{"compound": "MgCdSn2O6", "space_group": "R3", "method": "WC", "electron effective mass m* [mₑ]": 0.22}
{"compound": "MgCdZn2O4", "space_group": "No. 6", "system": "neutral Li interstitial, 32 atoms/cell", "method": "r2SCAN", "largest host-atom relaxation distance [angstrom]": 0.251}
{"compound": "sodium iron arsenide", "space_group": "No. 129", "system": "neutral vacancy on the Na sublattice, 24-atom supercell, elemental reference states", "method": "PBEsol", "formation enthalpy [eV]": 0.93}
{"compound": "MoSeTe", "space_group": "No. 160", "system": "2D sheet, 3L", "method": "PBE+rVV10L", "remark": "doubtful", "valence band maximum below the vacuum level [eV]": 5.38}
{"compound": "Ba4I7Cl", "space_group": "Pm", "method": "LDA", "volume [Å3/atom]": 36.9}
{"compound": "ScAlN2", "system": "slab model of the (110) surface, approximately 8 Å thick, {100} in cubic notation", "method": "PBE", "valence band maximum below the vacuum level [eV]": 3.51}
{"compound": "TaN", "space_group": "P-62m", "system": "(10-10) surface, 12.1 Å film", "method": "PBE", "electronic DOS in a window of about ±0.2 eV centered on the Fermi energy [states/eV per atom]": 0.354}
{"compound": "Cd2SeTe", "space_group": "P3m1", "system": "(11-20) surface, 4.5 Å film", "method": "optB88-vdW", "valence band maximum below the vacuum level [eV]": 5.86}
{"compound": "Au4Ag", "space_group": "No. 166", "system": "(10-11) face, 10.1 Å thick", "method": "EAM (force field)", "γ_surf [J/m2]": 1.09}
{"compound": "Heusler Ni2MnSn", "space_group": "No. 225", "system": "(110) face, 6.3 Å thick", "method": "PBEsol", "γ_surf [J/m2]": 1.51}
{"compound": "Ca6Ge2SO", "space_group": "No. 12", "method": "HSE06", "calculated band gap [eV]": 1.15}
{"compound": "CeNi2Ge2", "space_group": "No. 139", "system": "(100) face, 4.1 Å thick", "method": "PBEsol", "⟨dNN⟩ [angstrom]": 2.385, "film thickness measured between the outermost atomic centers [angstrom]": 2.658, "smallest interatomic separation [angstrom]": 2.324}
{"compound": "In3P2As", "space_group": "No. 156", "system": "(11-20) face, 4.3 Å thick", "method": "r2SCAN", "⟨dNN⟩ [angstrom]": 2.510, "film thickness measured between the outermost atomic centers [angstrom]": 2.810, "smallest interatomic separation [angstrom]": 2.487}
{"compound": "hcp zinc", "space_group": "No. 194", "system": "(0001) face, 20.9 Å thick", "experiment": "surface energy = 0.575 J/m² (hcp, single crystal, (0001) face, cleavage)", "method": "MACE-MPA-0 (machine-learned potential)", "γ_surf [J/m2]": 0.32}
{"compound": "In2GaAlN4", "space_group": "P3m1", "method": "PBE", "cell length a [angstrom]": 3.367, "cell length c [angstrom]": 11.06, "ρ [g/cm^3]": 5.845, "⟨dNN⟩ [angstrom]": 1.992, "smallest interatomic separation [angstrom]": 1.876}
{"compound": "WMoS3Se", "space_group": "No. 8", "system": "2D sheet, 3L", "method": "vdW-DF-cx", "remark": "doubtful", "electron affinity [eV]": 5.14}
{"compound": "CaTlScN2", "space_group": "R3m", "method": "HSEsol", "calculated band gap [eV]": 2.61}
{"compound": "NbWS2Se2", "space_group": "No. 187", "system": "Mo dopant on a W site, substituted fraction x = 1/4", "method": "PBE+D3(BJ)", "ΔE_sub [eV]": -0.21}
{"compound": "Ga6P5As", "space_group": "No. 156", "method": "LDA", "remark": "doubtful: it includes the strain energy of another functional's geometry", "ΔEf [eV per atom]": -0.39}
{"compound": "PbSnI6", "space_group": "R3", "method": "LDA", "remark": "doubtful: it includes the strain energy of another functional's geometry", "ΔEf [eV per atom]": -0.77}
{"compound": "scandium nitride", "system": "slab model of the (110) surface, ~10 Å thick", "method": "revPBE", "calculated direct band gap [eV]": 0.805}
{"compound": "Ag2Ti2SiGe", "space_group": "No. 31", "system": "(100) face, 5.7 Å thick", "method": "r2SCAN", "γ_surf [J/m2]": 1.65}
{"compound": "MoAsP", "space_group": "Cm", "method": "PBEsol", "ΔEf [eV per atom]": -0.44}
{"compound": "Ge2PBr", "system": "sheet", "method": "LDA", "calculated largest eigenvalue gap in the neighborhood of the Fermi level [eV]": 1.129, "calculated E_LUMO − E_HOMO [eV]": 1.129}